Calculated properties

Within r²SCAN+rVV10, an inhibitor layer of bis(dimethylamino)dimethylsilane (bound by SiMe2(NMe2)2 + H* → SiC4H12N* + C2H7N) on amorphous Ta₂O₅ with 4.7 OH per 100 Å² of surface (1.27 nm² periodic slab model) (remark: this method missed its lab check on layers' densities and losses; one patch of a glass that a learned potential made; the slab has a lower form) is found to have a saturation coverage (until sites run out or further molecules gain over 1.0 eV less than the first) of 3.1 molecules per nm². A surface O atom (bonded to H and Si, and to Hf of the adsorbate; donating an H bond to O; 0.1 Å below the adsorbate-free surface's top heavy atom) beside the adsorbed product of the step O-H* + HfBr4 → O-HfBr3* + HBr on hydroxylated α-cristobalite SiO₂(101) (single silanols, 4.9 OH/nm²) (0.61 nm⁻² coverage) was studied in r²SCAN ΔSCF on r²SCAN+rVV10 geometries (remark: its lab check passed, but had no case like this; the product may have lower forms), where its core-level O 1s binding energy (from the vacuum level of the adsorbate-free surface, calibrated to one measured line) equals 539.25 eV, its core-level O 1s binding-energy shift (relative to the substrate's own line) equals 1.28 eV, its initial-state part of the O 1s shift (relative to the substrate's own line) equals 1.27 eV and its final-state (screening) part of the O 1s shift (relative to the substrate's own line) equals 0.01 eV. Within PBEsol on HSE06 geometries, the tin-vacancy pair (Sn_Hf–V_O) in monoclinic hafnium dioxide (charge +1, spin 1/2, on the O site with 3 Hf at a mean 2.08 Å, about C1 symmetry, nucleus: Hf with 6 O at 2.01 to 2.21 Å, 3.38 Å from the atom with the most spin) (remark: this charge is never the stable one; the isotropic part lacks core polarization) is found to have an isotropic ¹⁷⁷Hf hyperfine coupling a of 17.5 MHz and an axial ¹⁷⁷Hf hyperfine coupling b (A∥ = a + 2b) of 1.53 MHz. An O atom (bonded to 2 In and 1 Ga; 3.33 Å from the defect) at interstitial H (charge -1; as H on metal; nearest metals Zn at 1.6 Å, Zn at 1.7 Å, In at 3.2 Å, In at 3.2 Å and Ga at 3.3 Å) in InGaZnO₄ (amorphous) was studied in LAK on r²SCAN geometries (remark: such values missed their lab check; a learned potential made the glass; usually not the lowest form at this charge), where its quadrupole coupling C_Q of ¹⁷O equals 4.14 MHz. An O atom (neighbours Ga at 1.85 Å (which has 4 O), Zn at 1.98 Å (3 O), Zn at 2.01 Å (4 O), Zn at 2.29 Å (4 O); 2.66 Å from the defect) at an O vacancy holding one H (charge -1; as H on metal; the missing O was bonded to 1 In and 2 Zn; nearest metals Zn at 1.6 Å, Zn at 1.9 Å, In at 2.0 Å, Zn at 3.0 Å and Zn at 3.1 Å) in amorphous 1:1:2 indium-gallium-zinc oxide was studied in r²SCAN (remark: such values missed their lab check; a learned potential made the glass; it may ionize in a larger cell; metals trap two of the electrons, and in HSE06 such forms are almost never as stable as charge +1), where its quadrupole coupling C_Q of ¹⁷O equals -3.59 MHz and its field-gradient asymmetry η equals 0.70. Within RPBE on rescaled r²SCAN geometries, a self-supporting film (orientation (100), thickness 1.79 nm) of nickel monosilicide (space group No. 62) (28-atomic-layer slab, Si-terminated on both sides, unrelaxed spacing of 0.87 Å to the subsurface Ni layer) (remark: this method missed its lab check on elements' work functions) is found to have a work function of 4.74 eV. A tungsten substitutional on silicon (W_Si) in 4H-carborundum (4H, Si(k) site, q = +2, defect concentration 1×10²⁰ cm⁻³, free-carrier scattering neglected) was studied in HSE06 (partly with r²SCAN force constants) + T-matrix and Boltzmann transport (remark: the same calculation in r2SCAN missed its lab check on dopants that give free carriers; from a small supercell, whose images affect the defect strongly), where its mean phonon-defect scattering rate from the mass change alone (2 THz) equals 3.5 ns⁻¹, its mean phonon-defect scattering rate from the mass change alone (3 THz) equals 41 ns⁻¹, its mean phonon-defect scattering rate from the mass change alone (4 THz) equals 590 ns⁻¹, its mean phonon-defect scattering rate from the mass change alone (6 THz) equals 140 ns⁻¹, its mean phonon-defect scattering rate from the mass change alone (8 THz) equals 62 ns⁻¹ and its mean phonon-defect scattering rate from the mass change alone (12 THz) equals 68 ns⁻¹. Within r²SCAN+rVV10, a 5-atom Co cluster on bare Si(100), with buckled dimers (p(2×2)) (lowest form found, unreacted with the surface) (remark: this method missed its lab check; an atom lies within the surface; rests on an intact structure that is metastable against reacting with the surface; its magnetic state differs between methods) is found to have a binding energy per atom against isolated adatoms (positive if bound) of 0.35 eV, a binding energy per atom against free atoms (positive if bound) of 4.20 eV and an energy to split into adsorbed clusters of 3 and 2 atoms of 1.64 eV. O on As's site with added H near the interface of Al2O3 on As-terminated In0.5Ga0.5As(001) (4.4 Å beneath the top (001) surface of In₀.₅Ga₀.₅As, As-terminated, in contact with Al₂O₃, interface 1) was studied in r²SCAN (remark: one site in one model; not checked against measurements), where its passivation reaction energy (negative if exothermic) exchanging atoms with H2 molecules (Fermi level at mid-gap of In0.5Ga0.5As) equals -0.32 eV. Within r²SCAN + Boltzmann transport with a constant relaxation time, Rh₂B (space group No. 62) (crystal structure from r2SCAN, cell edges b, a, c in order of increasing length) (remark: this method missed its lab check on Hall coefficients for a constant mean free path; a component's sign depends on the scattering that is assumed) is found to have an ordinary weak-field Hall coefficient at 295 K (negative if electron-like) (field along a) of -0.684 ×10⁻¹⁰ m³/C, an ordinary weak-field Hall coefficient at 295 K (negative if electron-like) (field along b) of -2.36 ×10⁻¹⁰ m³/C, an ordinary weak-field Hall coefficient at 295 K (negative if electron-like) (field along c) of 2.08 ×10⁻¹⁰ m³/C and an ordinary weak-field Hall coefficient at 295 K (negative if electron-like) (averaged over directions) of -0.321 ×10⁻¹⁰ m³/C. atomic F adsorbed on chlorinated α-Al2O3(0001), with 5.1 terminal Cl and 5.1 bridging OH per nm² (coverage 0.73 per nm², reacted: on 1 Al, Cl came loose from the slab, and in the surface 1 Al-Cl bond opened) was studied in ωB97M-V//r²SCAN+rVV10 (remark: not checked against measurements; other products may be lower), where its reactive adsorption energy from the gas (negative if exothermic) equals -2.09 eV. Within r²SCAN, an O atom (neighbours Ga at 1.92 Å (which has 4 O), In at 2.11 Å (5 O), In at 2.21 Å (4 O); 3.25 Å from the defect) at an O vacancy (charge +1; the missing O was bonded to 3 In and 1 Zn; nearest metals In at 2.0 Å, Zn at 2.1 Å, In at 2.2 Å, In at 2.6 Å and Zn at 3.6 Å) in amorphous 2:1:2 indium-gallium-zinc oxide (remark: not checked against measurements; a learned potential made the glass; this form is never the stable one in HSE06) is found to have an isotropic ¹⁷O hyperfine coupling of -33.3 MHz, a principal ¹⁷O hyperfine value (smallest in size) of -26.0 MHz, a principal ¹⁷O hyperfine value (middle in size) of -26.2 MHz and a principal ¹⁷O hyperfine value (largest in size) of -47.7 MHz. gaseous Ir(SiH3)(CO)2⁻ (doublet, anion of: dicarbonyl(silyl)iridium) was studied in ωB97X-D3(BJ), where its Hirshfeld charge on the Ir atom equals -0.27 e, its Hirshfeld charge on the silyl ligand equals -0.29 e, its Hirshfeld charge on each carbonyl ligand equals -0.22 e, its Hirshfeld spin population on the Ir atom equals 0.42, its Hirshfeld spin population on the silyl ligand equals 0.11 and its Hirshfeld spin population on each carbonyl ligand equals 0.23. The reaction HfI4 → HfI3* + I* at a full inhibitor layer of 3-hexyne (bound by hexyne → C6H9* + ½ H2; 2.7 per nm²), less one molecule per cell, on clean (111) surface of copper (1.48 nm² supercell, gas pressure 10 Pa) was studied in transition-state theory on rev-vdW-DF2//r²SCAN+rVV10 (remark: not checked against measurements; the inhibitors move aside, over an unknown barrier; with estimated vibrations), where its log10 of the net rate per site in s⁻¹, ignoring competing reactions (150 °C) equals 3.4, its log10 of the net rate per site in s⁻¹, ignoring competing reactions (250 °C) equals 3.0 and its log10 of the net rate per site in s⁻¹, ignoring competing reactions (350 °C) equals 2.7. Within HSE06 (partly with r²SCAN force constants) + T-matrix and Boltzmann transport, a cobalt substitutional on aluminum (Co_Al) in wurtzite aluminium nitride (defects with charge -1 and 3 unpaired electrons, no phonon scattering by free carriers, mean over crystal directions) (remark: the same calculation in r2SCAN missed its lab check on dopants that give free carriers; the defect's scattering is probably a little low; leaves out scattering by the defect's spin or reorientation) is found to have a threshold defect concentration (lowering the lattice thermal conductivity at 300 K by 10%) of 5.6e+18 cm⁻³ and a threshold defect concentration (lowering the lattice thermal conductivity at 300 K by 50%) of 1e+20 cm⁻³. Within LDA, 2D In₂Se₃ (monolayer, structure type α-In₂Se₃) (biaxially strained by +4%, initialized in a polar state and then relaxed, six-coordinate metal layer above the four-coordinate one) (remark: not checked against measurements) is found to have a valence band maximum relative to the vacuum above of -6.684 eV and a conduction band minimum relative to the vacuum above of -6.096 eV.